DFT results

* ZrSnPt₂S₈ (space group P3m1), neutral vacant sulfur site (Va_S) (site 5 of 8), 36-atom simulation cell, with respect to the elemental phases: rev-vdW-DF2 defect formation energy 2.08 eV
* SnSi₅C₂Ge₄ (space group P1), neutral vacant carbon site (Va_C) (next to 3 Si and 1 Sn), 24-atom simulation cell, with respect to the elemental phases: GGA-PBEsol (remark: doubtful: it relaxed to a cell whose proportions differ from the given one's by over 8%) defect formation energy -1.28 eV
* Nb₂Zn₃Ga (space group R3̄m), neutral vacant zinc site (Va_Zn), 24-atom simulation cell, with respect to the elemental phases: rMS-RPBEl (remark: doubtful: it includes the strain energy of another functional's geometry) defect formation energy 1.69 eV
* Ti₃Hf₂C₂N₃ (space group Imm2), neutral hafnium-on-titanium antisite defect (Hf_Ti) (site 1 of 3), 50-atom simulation cell, with respect to the elemental phases: PET-OMat-S (machine-learned potential) defect formation energy -0.29 eV
* Ti12PtIn3 (space group P4/mmm), neutral In vacancy (site 2 of 2), 32-atom cell, from the pure elements: LDA (remark: doubtful: it includes the strain energy of another functional's geometry) defect formation energy 4.03 eV
* Ca₂Ir₄ZnGa₃ (space group P4̄m2), neutral vacant gallium site (Va_Ga) (4-fold site), 30-atom simulation cell, with respect to the elemental phases: LDA (remark: doubtful: it includes the strain energy of another functional's geometry) defect formation energy 2.98 eV
* In₂AlAs₃ (space group P3̄m1), neutral aluminum-on-arsenic antisite defect (Al_As) (next to 6 In), 24-atom simulation cell, with respect to the elemental phases: mBEEF (remark: doubtful: it includes the strain energy of another functional's geometry) defect formation energy 0.78 eV
* BaIrRhP₂ (space group I4̄m2), neutral iridium-on-rhodium antisite defect (Ir_Rh), 25-atom simulation cell, with respect to the elemental phases: GGA-PBEsol defect formation energy 0.38 eV
* NiTa2S6, neutral S vacancy (next to 1 Ni) in a sheet, 27-atom cell, from the pure elements: AM05 (remark: doubtful: it includes the strain energy of another functional's geometry) defect formation energy 2.48 eV
* Zr₂CuP (space group Amm2), neutral vacant zirconium site (Va_Zr) (next to 4 Cu and 3 P), 28-atom simulation cell, with respect to the elemental phases: GGA-PBEsol defect formation energy 3.61 eV
* GaGe2Sb (space group I-42d), neutral Sb-on-Ga antisite, 32-atom cell, from the pure elements: SevenNet-0 (machine-learned potential) defect formation energy 0.36 eV
* PtPd₄Cu₃ (space group Pmma), neutral vacant copper site (Va_Cu) (site 1 of 3), 32-atom simulation cell, with respect to the elemental phases: LDA (remark: doubtful: it includes the strain energy of another functional's geometry) defect formation energy 2.03 eV